Computed values

* MgTe$_2$Zn in Pmn2$_1$: r²SCAN+rVV10 mean electron effective mass 0.23 m_e
* BaPd$_2$S$_3$ in P4$_1$2$_1$2: r²SCAN mean electron effective mass 0.86 m_e
* Cl$_3$LiZn in Cmc2$_1$: r²SCAN+rVV10 mean electron effective mass 0.49 m_e
* Ca$_2$HN in Fd$\bar{3}$m: r²SCAN mean electron effective mass 1.60 m_e
* Cl$_8$H$_2$PdTl in P$\bar{1}$: r²SCAN+rVV10 mean electron effective mass 9.70 m_e
* Cs2MgVF6 in Fm-3m: r²SCAN+U mean electron effective mass 2.80 m_e
* AgLa$_4$LiO$_8$ in Cmmm: r²SCAN mean electron effective mass 1.20 m_e
* Co$_4$O$_8$Te in P$\bar{1}$: r²SCAN+U mean electron effective mass 3.20 m_e
* CsMg$_2$P$_3$Zn$_2$ in Pmmm: r²SCAN mean electron effective mass 0.31 m_e
* CsCuF$_6$Ge in C2: r²SCAN mean electron effective mass 0.70 m_e
* C24H36N2O6 in P-1: r²SCAN+rVV10 mean electron effective mass 3.90 m_e
* Br$_2$C$_2$O$_4$Pb$_2$ in C2/m: r²SCAN+rVV10 mean electron effective mass 3.10 m_e